Computed values

gaseous IrF2(OH), name: difluoro(hydroxo)iridium
functional: binary-encounter-Bethe (BEB) theory on G0W0 levels//ωB97X-D3(BJ)
remark: not checked against measurements
total electron ionization cross section at 12 eV: 0.271 Å²
total electron ionization cross section at 15 eV: 1.02 Å²
total electron ionization cross section at 20 eV: 2.95 Å²
total electron ionization cross section at 30 eV: 6.01 Å²
total electron ionization cross section at 50 eV: 8.90 Å²
total electron ionization cross section at 70 eV: 9.91 Å²

gaseous CuF(NH2), name: amidofluorocopper
functional: binary-encounter-Bethe (BEB) theory on G0W0 levels//ωB97X-D3(BJ)
remark: not checked against measurements
total electron ionization cross section at 12 eV: 0.0969 Å²
total electron ionization cross section at 15 eV: 0.689 Å²
total electron ionization cross section at 20 eV: 1.94 Å²
total electron ionization cross section at 30 eV: 3.90 Å²
total electron ionization cross section at 50 eV: 6.00 Å²
total electron ionization cross section at 70 eV: 6.87 Å²

gaseous SnCl4(py), name: tetrachloro(pyridine)tin
functional: binary-encounter-Bethe (BEB) theory on Hartree-Fock orbitals with an ωB97M-V threshold
remark: not checked against measurements
total electron ionization cross section at 12 eV: 0.560 Å²
total electron ionization cross section at 15 eV: 3.48 Å²

gaseous BCl3, name: boron trichloride
functional: binary-encounter-Bethe (BEB) theory on G0W0 levels//ωB97X-D3(BJ)
remark: not checked against measurements
total electron ionization cross section at 12 eV: 0.0145 Å²
total electron ionization cross section at 15 eV: 1.16 Å²
total electron ionization cross section at 20 eV: 3.95 Å²
total electron ionization cross section at 30 eV: 7.81 Å²
total electron ionization cross section at 50 eV: 10.9 Å²
total electron ionization cross section at 70 eV: 11.4 Å²

gaseous BHEt2, name: diethylborane
functional: binary-encounter-Bethe (BEB) theory on G0W0 levels//ωB97X-D3(BJ)
remark: not checked against measurements
total electron ionization cross section at 12 eV: 0.203 Å²
total electron ionization cross section at 15 eV: 1.58 Å²
total electron ionization cross section at 20 eV: 5.07 Å²
total electron ionization cross section at 30 eV: 10.1 Å²
total electron ionization cross section at 50 eV: 14.0 Å²
total electron ionization cross section at 70 eV: 14.7 Å²

gaseous OsOF2, name: difluorooxoosmium
functional: binary-encounter-Bethe (BEB) theory on Hartree-Fock orbitals with an ωB97M-V threshold
remark: not checked against measurements
total electron ionization cross section at 12 eV: 0.157 Å²

gaseous iPrOH, name: isopropanol
functional: binary-encounter-Bethe (BEB) theory on G0W0 levels//ωB97X-D3(BJ)
remark: not checked against measurements
total electron ionization cross section at 12 eV: 0.102 Å²
total electron ionization cross section at 15 eV: 0.885 Å²
total electron ionization cross section at 20 eV: 3.13 Å²
total electron ionization cross section at 30 eV: 6.69 Å²
total electron ionization cross section at 50 eV: 9.79 Å²
total electron ionization cross section at 70 eV: 10.6 Å²

gaseous ScCl2(OtBu), name: (tert-butoxo)dichloroscandium
functional: binary-encounter-Bethe (BEB) theory on Hartree-Fock orbitals with an ωB97M-V threshold
remark: not checked against measurements
total electron ionization cross section at 12 eV: 0.180 Å²
total electron ionization cross section at 15 eV: 2.05 Å²
total electron ionization cross section at 20 eV: 6.80 Å²
total electron ionization cross section at 30 eV: 13.6 Å²
total electron ionization cross section at 50 eV: 19.3 Å²
total electron ionization cross section at 70 eV: 20.7 Å²

gaseous BMe2(OMe), name: methoxydimethylborane
functional: binary-encounter-Bethe (BEB) theory on G0W0 levels//ωB97X-D3(BJ)
remark: not checked against measurements
total electron ionization cross section at 12 eV: 0.143 Å²
total electron ionization cross section at 15 eV: 1.16 Å²
total electron ionization cross section at 20 eV: 4.06 Å²
total electron ionization cross section at 30 eV: 8.43 Å²
total electron ionization cross section at 50 eV: 12.1 Å²
total electron ionization cross section at 70 eV: 12.9 Å²

gaseous BF(OH2), name: aquafluoroboron
functional: binary-encounter-Bethe (BEB) theory on G0W0 levels//ωB97X-D3(BJ)
remark: not checked against measurements
total electron ionization cross section at 12 eV: 0.159 Å²
total electron ionization cross section at 15 eV: 0.612 Å²
total electron ionization cross section at 20 eV: 1.55 Å²
total electron ionization cross section at 30 eV: 3.25 Å²
total electron ionization cross section at 50 eV: 4.86 Å²
total electron ionization cross section at 70 eV: 5.39 Å²

gaseous GeF2Br2, name: dibromodifluorogermane
functional: binary-encounter-Bethe (BEB) theory on G0W0 levels//ωB97X-D3(BJ)
remark: not checked against measurements
total electron ionization cross section at 12 eV: 0.0405 Å²
total electron ionization cross section at 15 eV: 1.36 Å²
total electron ionization cross section at 20 eV: 4.12 Å²
total electron ionization cross section at 30 eV: 8.13 Å²
total electron ionization cross section at 50 eV: 11.5 Å²
total electron ionization cross section at 70 eV: 12.3 Å²

gaseous ZnClI, name: chloroiodozinc
functional: binary-encounter-Bethe (BEB) theory on G0W0 levels//ωB97X-D3(BJ)
remark: not checked against measurements
total electron ionization cross section at 12 eV: 0.585 Å²
total electron ionization cross section at 15 eV: 2.53 Å²
total electron ionization cross section at 20 eV: 5.25 Å²
total electron ionization cross section at 30 eV: 8.69 Å²
total electron ionization cross section at 50 eV: 11.1 Å²
total electron ionization cross section at 70 eV: 11.3 Å²

gaseous RuO2(OH)2, name: dihydroxodioxoruthenium
functional: binary-encounter-Bethe (BEB) theory on G0W0 levels//ωB97X-D3(BJ)
remark: not checked against measurements
total electron ionization cross section at 12 eV: 0.105 Å²
total electron ionization cross section at 15 eV: 0.968 Å²
total electron ionization cross section at 20 eV: 3.21 Å²
total electron ionization cross section at 30 eV: 6.74 Å²
total electron ionization cross section at 50 eV: 10.2 Å²
total electron ionization cross section at 70 eV: 11.4 Å²

gaseous SiCl3(OSiMe3), name: trichloro(trimethylsiloxy)silane
functional: binary-encounter-Bethe (BEB) theory on G0W0 levels//ωB97X-D3(BJ)
remark: not checked against measurements
total electron ionization cross section at 12 eV: 0.200 Å²
total electron ionization cross section at 15 eV: 2.66 Å²
total electron ionization cross section at 20 eV: 9.05 Å²
total electron ionization cross section at 30 eV: 17.9 Å²
total electron ionization cross section at 50 eV: 25.1 Å²
total electron ionization cross section at 70 eV: 26.4 Å²

gaseous COBr, name: bromooxocarbon
functional: binary-encounter-Bethe (BEB) theory on G0W0 levels//ωB97X-D3(BJ)
remark: not checked against measurements
total electron ionization cross section at 12 eV: 0.231 Å²
total electron ionization cross section at 15 eV: 1.12 Å²
total electron ionization cross section at 20 eV: 2.64 Å²
total electron ionization cross section at 30 eV: 4.91 Å²
total electron ionization cross section at 50 eV: 6.73 Å²
total electron ionization cross section at 70 eV: 7.11 Å²

gaseous SnCl4(NHMe2), name: tetrachloro(dimethylamine)tin
functional: binary-encounter-Bethe (BEB) theory on G0W0 levels//ωB97X-D3(BJ)
remark: not checked against measurements
total electron ionization cross section at 12 eV: 0.367 Å²
total electron ionization cross section at 15 eV: 3.54 Å²
total electron ionization cross section at 20 eV: 9.65 Å²
total electron ionization cross section at 30 eV: 18.1 Å²
total electron ionization cross section at 50 eV: 24.6 Å²
total electron ionization cross section at 70 eV: 25.7 Å²

gaseous CoF2, name: cobalt difluoride
functional: binary-encounter-Bethe (BEB) theory on G0W0 levels//ωB97X-D3(BJ)
remark: not checked against measurements
total electron ionization cross section at 12 eV: 0.00505 Å²
total electron ionization cross section at 15 eV: 0.198 Å²
total electron ionization cross section at 20 eV: 1.24 Å²
total electron ionization cross section at 30 eV: 2.92 Å²
total electron ionization cross section at 50 eV: 4.69 Å²
total electron ionization cross section at 70 eV: 5.46 Å²

gaseous ZrH3Cl, name: chlorotrihydridozirconium
functional: binary-encounter-Bethe (BEB) theory on G0W0 levels//ωB97X-D3(BJ)
remark: not checked against measurements
total electron ionization cross section at 12 eV: 0.228 Å²
total electron ionization cross section at 15 eV: 1.90 Å²
total electron ionization cross section at 20 eV: 4.51 Å²
total electron ionization cross section at 30 eV: 7.46 Å²
total electron ionization cross section at 50 eV: 9.41 Å²
total electron ionization cross section at 70 eV: 9.63 Å²

gaseous GaOI, name: iodooxogallium
functional: binary-encounter-Bethe (BEB) theory on G0W0 levels//ωB97X-D3(BJ)
remark: not checked against measurements
total electron ionization cross section at 12 eV: 0.508 Å²
total electron ionization cross section at 15 eV: 2.07 Å²
total electron ionization cross section at 20 eV: 4.37 Å²
total electron ionization cross section at 30 eV: 7.11 Å²
total electron ionization cross section at 50 eV: 9.21 Å²
total electron ionization cross section at 70 eV: 9.58 Å²

gaseous CCl3O, name: trichloromethoxy radical
functional: binary-encounter-Bethe (BEB) theory on G0W0 levels//ωB97X-D3(BJ)
remark: not checked against measurements
total electron ionization cross section at 12 eV: 0.0196 Å²
total electron ionization cross section at 15 eV: 1.29 Å²
total electron ionization cross section at 20 eV: 4.07 Å²
total electron ionization cross section at 30 eV: 8.24 Å²
total electron ionization cross section at 50 eV: 11.9 Å²
total electron ionization cross section at 70 eV: 12.8 Å²

gaseous YCl3(OMe2), name: trichloro(dimethyl ether)yttrium
functional: binary-encounter-Bethe (BEB) theory on G0W0 levels//ωB97X-D3(BJ)
remark: not checked against measurements
total electron ionization cross section at 12 eV: 0.488 Å²
total electron ionization cross section at 15 eV: 3.61 Å²
total electron ionization cross section at 20 eV: 8.66 Å²
total electron ionization cross section at 30 eV: 15.6 Å²
total electron ionization cross section at 50 eV: 21.2 Å²
total electron ionization cross section at 70 eV: 22.2 Å²

gaseous [InBr3]2, name: indium tribromide dimer
functional: binary-encounter-Bethe (BEB) theory on G0W0 levels//ωB97X-D3(BJ)
remark: not checked against measurements
total electron ionization cross section at 12 eV: 1.15 Å²
total electron ionization cross section at 15 eV: 6.47 Å²
total electron ionization cross section at 20 eV: 14.5 Å²
total electron ionization cross section at 30 eV: 24.0 Å²
total electron ionization cross section at 50 eV: 30.8 Å²
total electron ionization cross section at 70 eV: 31.6 Å²

gaseous IrF2Cl2, name: dichlorodifluoroiridium
functional: binary-encounter-Bethe (BEB) theory on Hartree-Fock orbitals with an ωB97M-V threshold
remark: not checked against measurements; its ionization threshold is unsure
total electron ionization cross section at 12 eV: 0.0540 Å²
total electron ionization cross section at 15 eV: 0.687 Å²

gaseous ReF4, name: rhenium tetrafluoride
functional: binary-encounter-Bethe (BEB) theory on G0W0 levels//ωB97X-D3(BJ)
remark: not checked against measurements
total electron ionization cross section at 12 eV: 0.0486 Å²
total electron ionization cross section at 15 eV: 0.310 Å²
total electron ionization cross section at 20 eV: 1.74 Å²
total electron ionization cross section at 30 eV: 4.61 Å²
total electron ionization cross section at 50 eV: 7.55 Å²
total electron ionization cross section at 70 eV: 8.78 Å²